Simulation summary

At the r2SCAN+U level, triclinic CrAlF5 [P-1, #2] shows a net moment of 0.00 μB per atom.

At the hybrid DFT (HSE06) level, orthorhombic CuYBaSe3 [Cmcm, #63] shows a net moment of 0.00 μB per atom.

At the PBEsol+DMFT at 600 K, paramagnetic level, gamma-dicobalt silicate (double counting: following, kelvin: 600) shows a gap of the paramagnet by DMFT of 4.2 eV, a paramagnet's largest lasting local moment along one axis by DMFT of 2.9 μB and a largest instantaneous local moment along one axis by DMFT of 2.90 μB.

At the DFT (r2SCAN) level, tetragonal Th3Li2Sb2O4 [I4/mmm, #139] shows a density of 8.29 g/cm³, an energy above competing phases of -14 meV/atom and a cohesive energy of 6.12 eV/atom.

At the r2SCAN+rVV10 level, trigonal Al2Ga6S9 [P3m1, #156] shows a volume of 21.1 Å³ per atom.

At the DFT (r2SCAN) level, tetragonal CuPbCs2F6 [I4/mmm, #139] shows a density of 5.89 g/cm³ and a cohesive energy of 3.86 eV/atom.

According to DFT (r2SCAN), tetragonal InBaO2Cl [P4mm, #99] has a density of 4.98 g/cm³, an energy above competing phases of 200 meV/atom and a cohesive energy of 4.50 eV/atom.

At the r2SCAN+rVV10 level, Hg3AsF6 [P-31m] shows a volume of 15.9 Å³ per atom.